crystal	case	functional	remark	new Cl–Al bond length in the product [Å]
fluorine-passivated α-Al2O3(0001) with 10.2 fluorine atoms per nm²	ligand transfer F* + NbCl5 → Cl* + NbFCl4, which hands Cl to a top Al atom (originally bonded to 2 O and 2 F), 1.37 nm² slab cell	r2SCAN+rVV10	the starting site has a lower form	2.06